Computed values

## W2Ni3Si in P63/mmc, (10-10) surface, 12.3 Å film
PBE results
mean distance to the nearest neighbour: 2.433 Å
distance between the film's outermost nuclei: 11.06 Å
shortest distance between two atoms: 2.292 Å

## Ge<sub>3</sub>SiO<sub>8</sub> in C2/m, monoclinic, Al atom occupying a Ge lattice site (site 1 of 2), 1 out of 9
PBEsol results
lattice constant a: 8.741 Å
lattice constant b: 5.681 Å
lattice constant c: 4.384 Å
mean distance from the doped site to its 6 nearest neighbours: 1.897 Å
change in volume per atom: -0.171 %

## Al<sub>4</sub>InP<sub>2</sub>As<sub>3</sub> in R3m, rhombohedral
PBE results
remark: doubtful: it includes the strain energy of another functional's geometry
energy of formation: -0.47 eV/atom

## W<sub>2</sub>Se<sub>3</sub>S in Cm, monoclinic, two-dimensional structure, 1 monolayer
PBE+D3(BJ) results
theoretical smallest direct gap: 1.667 eV

## NbHf<sub>2</sub>N<sub>3</sub> in Cmcm, orthorhombic
r2SCAN+rVV10 results
theoretical band gap: 0.00 eV

## Ga<sub>4</sub>In<sub>2</sub>Se<sub>3</sub>S<sub>3</sub> in Cm, monoclinic
PET-OMAD-S+D3(BJ) (machine-learned potential) results
bulk modulus: 38 GPa

## Cu in Fm-3m
PBE results
density of states within about 0.2 eV of the Fermi level: 0.293 states/eV per atom
mean Fermi velocity: 11.26 10⁵ m/s

## AlGa<sub>2</sub>InO<sub>6</sub> in R3, rhombohedral, neutral vacancy on the Al sublattice, 40-atom simulation cell
r²SCAN results
mean outward shift of the defect site's first shell of neighbours: 0.210 Å
largest shift of a host atom: 0.300 Å